Calculated properties

tetragonal Cs₂AgAuCl₂Br₄ in I4/mmm, no. 139, (100) slab, 15.1 Å thick by PET-OMat-S+D3(BJ) (machine-learned potential) → surface energy 0.2 J m⁻²